Calculations on Zr2Ni2Ge (space group P4/mbm) with DFT-r2SCAN yield a plasma energy of 3.89 eV, an rms electron group velocity at E_F of 4.52 ×10⁵ m/s, a λ × ρ_0 of 15.3 ×10⁻¹⁶ Ω m², a plasma frequency along the direction where it is lowest of 2.72 eV, a ħω_p (max) of 5.53 eV and a ρ × λ (best axis) of 7.84 ×10⁻¹⁶ Ω m².

With DFT-r2SCAN, we obtain for TaRh2Zn (space group Fm-3m) a calculated E_g of 0.00 eV.

With DFT-r2SCAN, we obtain for ordered Cd0.125Zn0.875Se (space group F-43m) a shear modulus of 27.1 GPa, a Young's modulus of 71.0 GPa, a Poisson's ratio σ of 0.31, a density of 5.32 g/cm³, a bulk modulus B of 62.9 GPa and a Ranganathan–Ostoja-Starzewski anisotropy index of 0.79.

With DFT-r2SCAN, we obtain for La2NiPd3Ga2 (space group P3m1) a calculated E_g of 0.00 eV.